Simulation summary

According to DFT (PBEsol), the MoGeSi (100) surface [P4/nmm] (8.5 Å thin film) has a calculated band gap of 0.00 eV.

At the hybrid DFT (HSE06) level, the (0001) surface of Ti2VMo2 [R-3m] (9.0 Å film) shows a calculated band gap of 0.00 eV.